DFT results

formula & symmetry & theory & remark & MgCdZn2Te4–MgCdZn2Se4 mixing energy (I-42m endmembers as reference) [meV/atom] \\
\hline
ordered Mg0.25Cd0.25Zn0.5Te0.25Se0.75 & Cm & DFT-HSE06 & doubtful: it includes the strain energy of another functional's geometry & 11.42 \\